## Bi2CaSrLi2 [P-3m1], in the Li2SrCaSb2 lattice
GW (G0W0 from PBEsol) results
computed lowest direct bandgap: 1.515 eV

## CuPdTiHf [P4mm]
PET-OMat-S (machine-learned potential) results
volume: 16 A^3/atom

## Sc2OSeF2 [R-3m]
HSE06 results
formation energy: -3.3 eV/atom

## InYSc6O12 [R-3]
HSE06 results
formation energy: -3.4 eV/atom

## TaFePtPd [I-4m2]
LDA results
net spin moment: 0.4 μB/atom

## Al2GaP3 [Imm2], at 2 GPa
PBEsol results
volume: 20 A^3/atom

## IrB [P4/nmm]
PBEsol results
phonon-limited basal-plane resistivity at 300 K: 11.86 uOhm cm
phonon-induced electrical resistivity in the c direction at 300 K: 29.71 uOhm cm
electron-phonon interaction constant lambda: 0.340
mean free path le of conduction electrons at 300 K: 8.237 nm

## ScSeCl [Pmmn]
r²SCAN+rVV10+SOC results
formation energy: -2.2 eV/atom

## AlNiTa [Imma], in the TaAgAl lattice
optPBE-vdW results
average DOS within approximately ±0.2 eV of the Fermi level: 1.223 states/eV per atom

## Pt3Nb [Pm-3m]
optPBE-vdW results
bulk modulus B0: 240 GPa

## Cu3Si [Pm-3m], in the Ni3Si lattice
HSE06 results
computed band-gap energy: 0.0 eV

## AgK2OI [P4/mmm]
SevenNet-l3i5 (machine-learned potential) results
C44: 11.17 GPa
Poisson's ratio (Voigt–Reuss–Hill average): 0.266
polycrystalline longitudinal sound velocity: 3.160 km s⁻¹
transverse wave speed cT in a polycrystalline solid: 1.784 km s⁻¹
Debye temperature (elastic): 194.3 K

## SnPb2Cl6 [R-3m]
LDA results
electron effective mass m*: 0.58 m_0

## ZrSrF6 [Cmme], in the BaZrF6 lattice
PBEsol results
frequency of the lowest Γ-point optical mode (negative values denote imaginary frequencies): 67.50 1/cm
direction-averaged optical dielectric constant: 2.472
long-wavelength refractive index n∞ averaged over polarisation directions: 1.572

## Al3Mo2 [Fdd2]
PBEsol results
bulk modulus B0: 167 GPa

## SnVAsO6 [P312]
MACE-MPA-0 (machine-learned potential) results
remark: not the ground state; without LO-TO splitting
highest optical phonon frequency at Γ: 566 1/cm